Computed values

Cs$_2$MgC$_2$O$_6$ (R$\bar{3}$m) by r2SCAN (remark: doubtful: it relaxed to a cell whose proportions differ from the given one's by over 8%) -> average electron effective mass 0.89 m₀
MoTi3N4 (Pmmm) by MS-PBEl -> computed band gap 0.00 eV
CaNb$_2$Pt$_2$ (I4/mmm) by rVV10 -> formation enthalpy -0.41 eV per atom
Sc$_2$AsSe (P6$_3$/mmc) by PBEsol -> electron-phonon resistivity at 300 K 24.8 μΩ-cm